Q: What does GGA-PBE give for Ga<sub>4</sub>NP<sub>3</sub> (space group P-4m2)?
A: The orientationally averaged effective hole mass (harmonic average) is 0.171 m_0.

Task: estimate the r2SCAN+D3(BJ) result for SnO<sub>2</sub> (space group Fd-3m) (remark: doubtful).
Answer: orientationally averaged effective hole mass (harmonic average) 3.187 m_0